DFT results

the product complex of the gas-phase reaction CH3CH2OH + Si(OCH3)(OSiH3)3 → Si(OH)(OSiH3)3 + CH3CH2OCH3, singlet; second reactant: a molecular model of a methoxy group; surface modeled: silica by ωB97M-V//ωB97X-D3(BJ) (remark: not checked against measurements) → relative enthalpy at 298 K (vs. separated reactants) -54.0 kJ/mol
the reactant complex of the gas-phase reaction Al(CH3CH(CH3)O)(CH3)2 + cyclo[CH2SiH2CH2SiH2] → Al(CH2SiH2CH2SiH2CH3)(CH3CH(CH3)O)(CH3), singlet; second reactant: a molecular model of a carbosilane ring of two Si; surface modeled: a low-k organosilicate by ωB97M-V//ωB97X-D3(BJ) (remark: not checked against measurements) → relative enthalpy at 298 K (vs. separated reactants) -28.3 kJ/mol
product complex of the gas-phase ligand exchange MoCl4 + Al(N(CH3)2)3 → Mo(N(CH3)2)Cl3 + Al(N(CH3)2)2Cl, triplet by PBE0-D3(BJ)//ωB97X-D3(BJ) (remark: not checked against measurements) → relative enthalpy at 298 K (vs. separated reactants) -224.6 kJ/mol
reactant complex of the gas-phase abstraction Ru(EtCp)2 + OH → Ru(cyclo[C(CHCH3)CHCHCHCH])(EtCp) + H2O, doublet by ωB97M-V//ωB97X-D3(BJ) (remark: not checked against measurements) → relative enthalpy at 298 K (vs. separated reactants) -21.9 kJ/mol
encounter complex for gas-phase conversion of MoF6 and Al(CH3)2Cl into MoClF5 and Al(CH3)2F by ligand exchange, singlet by ωB97M-V//ωB97X-D3(BJ) (remark: not checked against measurements) → relative enthalpy at 298 K (vs. separated reactants) -23.7 kJ/mol
gas-phase ZrF4 + SiH2 → Zr(SiH2F)F3 insertion intermediate, singlet, with both the old and the new bonds by ωB97M-V//ωB97X-D3(BJ) (remark: not checked against measurements) → relative enthalpy at 298 K (vs. separated reactants) -103.0 kJ/mol
intermediate of the gas-phase ligand exchange Ru(dmpd)2 + Al(CH3)3 → Ru(dmpd)(CH3) + Al(dmpd)(CH3)2, singlet, with both the old and the new bonds; dmpd: 2,4-dimethylpentadienyl by PBE0-D3(BJ)//ωB97X-D3(BJ) (remark: not checked against measurements) → relative enthalpy at 298 K (vs. separated reactants) -27.9 kJ/mol
intermediate formed when RhCl3 undergoes gas-phase ligand exchange with BH3 to yield RhHCl2 and BH2Cl, singlet, with both the old and the new bonds by ωB97M-V//ωB97X-D3(BJ) (remark: not checked against measurements; a ground state's spin is unsure) → relative enthalpy at 298 K (vs. separated reactants) -126.4 kJ/mol
the reactant complex of the gas-phase protolysis MoH2Cp2 + HI → MoHCp2I + H2, singlet by PW6B95-D3(BJ)//ωB97X-D3(BJ) (remark: not checked against measurements) → relative enthalpy at 298 K (vs. separated reactants) -31.4 kJ/mol
intermediate of the gas-phase oxidative addition RhCp + Si2H6 → Rh(SiH3)2Cp, triplet, with both the old and the new bonds by PW6B95-D3(BJ)//ωB97X-D3(BJ) (remark: not checked against measurements) → relative enthalpy at 298 K (vs. separated reactants) -136.3 kJ/mol
gas-phase adduct of BCl3 with CH3CH(CH3)OH preceding protonolysis to BCl2OCH(CH3)2 and HCl, singlet by ωB97M-V//ωB97X-D3(BJ) (remark: not checked against measurements) → relative enthalpy at 298 K (vs. separated reactants) -60.9 kJ/mol
intermediate of the gas-phase ligand exchange BCl3 + Al(N(CH3)2)3 → BCl2N(CH3)2 + Al(N(CH3)2)2Cl, singlet, with both the old and the new bonds by PW6B95-D3(BJ)//ωB97X-D3(BJ) (remark: not checked against measurements) → relative enthalpy at 298 K (vs. separated reactants) -167.2 kJ/mol
product complex of the gas-phase protolysis RhCp(CO)2 + N2H4 → Rh(NH2NH)(CO)2 + CpH, singlet by PBE0-D3(BJ)//ωB97X-D3(BJ) (remark: not checked against measurements) → relative enthalpy at 298 K (vs. separated reactants) 59.1 kJ/mol
product complex of the gas-phase ligand exchange Ti(CH3CH(CH3)O)4 + AlH3 → TiH(CH3CH(CH3)O)3 + AlH2(CH3CH(CH3)O), singlet by ωB97M-V//ωB97X-D3(BJ) (remark: not checked against measurements) → relative enthalpy at 298 K (vs. separated reactants) -179.5 kJ/mol
the reactant complex of the gas-phase insertion ZnCl2 + SiCl2 → Zn(SiCl3)Cl, singlet by r2SCAN-D4//ωB97X-D3(BJ) (remark: not checked against measurements) → relative enthalpy at 298 K (vs. separated reactants) -82.3 kJ/mol
pre-reactive complex in the gas-phase reaction of PtCl2(CO)2 with CH3CH(CH3)OH forming Pt(CH3CH(CH3)O)Cl(CO)2 and HCl, singlet by ωB97M-V//ωB97X-D3(BJ) (remark: not checked against measurements) → relative enthalpy at 298 K (vs. separated reactants) -30.5 kJ/mol
pre-abstraction complex for AlCl3 + SiCl3 → AlCl2 + SiCl4 (gas phase), doublet by PBE0-D3(BJ)//ωB97X-D3(BJ) (remark: not checked against measurements) → relative enthalpy at 298 K (vs. separated reactants) -42.8 kJ/mol
product complex for the gas-phase ligand-exchange reaction PtF6 + AlCl3 → PtClF5 + AlCl2F, triplet by PW6B95-D3(BJ)//ωB97X-D3(BJ) (remark: not checked against measurements; strong spin-orbit coupling is left out) → relative enthalpy at 298 K (vs. separated reactants) -288.2 kJ/mol
encounter complex for gas-phase conversion of TaF5 and SiH(CH3)3 into TaHF4 and SiF(CH3)3 by ligand exchange, singlet by ωB97M-V//ωB97X-D3(BJ) (remark: not checked against measurements) → relative enthalpy at 298 K (vs. separated reactants) -45.1 kJ/mol
product complex for the gas-phase ligand-exchange reaction TiF4 + Al(CH3)2Cl → TiClF3 + Al(CH3)2F, singlet by PBE0-D3(BJ)//ωB97X-D3(BJ) (remark: not checked against measurements) → relative enthalpy at 298 K (vs. separated reactants) -92.2 kJ/mol
the reactant complex of the gas-phase abstraction Al(CH3)3 + CH3 → Al(CH2)(CH3)2 + CH4, doublet by ωB97M-V//ωB97X-D3(BJ) (remark: not checked against measurements) → relative enthalpy at 298 K (vs. separated reactants) -23.9 kJ/mol
the reactant complex of the gas-phase abstraction WF6 + H → WF5 + HF, doublet by r2SCAN-D4//ωB97X-D3(BJ) (remark: not checked against measurements; strong spin-orbit coupling is left out) → relative enthalpy at 298 K (vs. separated reactants) 0.1 kJ/mol
the product complex of the gas-phase protolysis SiH3N(CH3)2 + HCOOH → SiH3OCHO + HN(CH3)2, singlet by PBE0-D3(BJ)//ωB97X-D3(BJ) (remark: not checked against measurements) → relative enthalpy at 298 K (vs. separated reactants) -73.8 kJ/mol
intermediate of the gas-phase ligand exchange CoCp2 + AlCl3 → CoCpCl + AlCpCl2, doublet, with both the old and the new bonds by ωB97M-V//ωB97X-D3(BJ) (remark: not checked against measurements) → relative enthalpy at 298 K (vs. separated reactants) -49.3 kJ/mol
product complex for the gas-phase ligand-exchange reaction WOF4 + SiH2Cl2 → WOClF3 + SiH2ClF, singlet by ωB97M-V//ωB97X-D3(BJ) (remark: not checked against measurements) → relative enthalpy at 298 K (vs. separated reactants) -52.5 kJ/mol
reactant complex of the gas-phase abstraction Ru(CH2CHCHCH2)(PhEt) + CH3 → Ru(cyclo[C(CH2CH2)CHCHCHCHCH])(CH2CHCHCH2) + CH4, doublet; PhEt: ethylbenzene by ωB97M-V//ωB97X-D3(BJ) (remark: not checked against measurements) → relative enthalpy at 298 K (vs. separated reactants) -3.5 kJ/mol
an intermediate of the gas-phase abstraction RuCl2(CO)3 + H → RuCl(CO)3 + HCl, doublet, with both the old and the new bonds, off the path by r2SCAN-D4//ωB97X-D3(BJ) (remark: not checked against measurements) → relative enthalpy at 298 K (vs. separated reactants) -171.7 kJ/mol
the reactant complex of the gas-phase reaction CH3CH2OH + SiCl(OSiH3)3 → HCl + Si(OSiH3)3(OCH2CH3), singlet; second reactant: a molecular model of a chloride; surface modeled: silica by ωB97M-V//ωB97X-D3(BJ) (remark: not checked against measurements) → relative enthalpy at 298 K (vs. separated reactants) -30.5 kJ/mol
reactant adduct of the vapor-phase abstraction step IrH(CO)4 + H → Ir(CO)4 + H2, doublet by ωB97M-V//ωB97X-D3(BJ) (remark: not checked against measurements; strong spin-orbit coupling is left out) → relative enthalpy at 298 K (vs. separated reactants) 0.6 kJ/mol
an intermediate of the gas-phase insertion SiH2(CH3)2 + SiH2 → CH3SiH(CH3)SiH3, singlet, with both the old and the new bonds by ωB97M-V//ωB97X-D3(BJ) (remark: not checked against measurements) → relative enthalpy at 298 K (vs. separated reactants) -68.0 kJ/mol
pre-reaction complex for Mo(CO)5 + Si(OH)(NH2)3 → MoH(OSi(NH2)3)(CO)5 in the gas phase, singlet; second reactant: a molecular model of a silanol on nitride; surface modeled: silicon nitride by ωB97M-V//ωB97X-D3(BJ) (remark: not checked against measurements) → relative enthalpy at 298 K (vs. separated reactants) -120.1 kJ/mol
gas-phase pre-insertion complex of RhH(CO)4 and SiH2 leading to Rh(SiH3)(CO)4, singlet by PW6B95-D3(BJ)//ωB97X-D3(BJ) (remark: not checked against measurements) → relative enthalpy at 298 K (vs. separated reactants) -70.8 kJ/mol